Simulation summary

| Crystal | System | Method | Remark | Average zinc–host bond length in the first atomic layer of the surface [Å] | Average Zn–host bond length for Zn in the second atomic layer [Å] | Average bond length between Zn in the third atomic layer and its host neighbors [Å] | Mean length of the Zn atom's bonds to the host (in the fourth atomic layer) [Å] | Mean bond length ⟨d(Zn–host)⟩ for Zn at a site in the 6th atomic layer [Å] |
|---|---|---|---|---|---|---|---|---|
| clean AlN(10-10) surface | neutral Zn atom on Al's site, surface cell area 1.23 nm² | r2SCAN+rVV10 | a carrier lies partly on the slab's underside | 1.92 | 1.98 | 2.03 | 2.02 | 2.00 |